First-principles data

reaction TiCl4* + SiCl3* → TiCl3* + SiCl4* on Si-terminated TiSi(210) (axes b < c < a)
functional: harmonic transition-state theory on RPBE//rev-vdW-DF2
log10 of the forward rate constant in s⁻¹ (200 °C, per site at unit coverages): -9.6
log10 of the forward rate constant in s⁻¹ (300 °C, per site at unit coverages): -5.8
log10 of the forward rate constant in s⁻¹ (400 °C, per site at unit coverages): -3.1
log10 of the backward rate constant in s⁻¹ (300 °C, per site at unit coverages): 2.1

GaN(0001), with three F for every four top Ga atoms, reaction Ga* + F* + Hhfac(g) → Ga(hfac)* + HF(g) at a top Ga atom (originally bonded to 3 N and 3 F), 1.40 nm^2 surface supercell
functional: HSE06-D3(BJ)//r²SCAN+rVV10
remark: not checked against measurements; the polar slab has an unscreened field
reaction energy of the ligand's uptake: -1.31 eV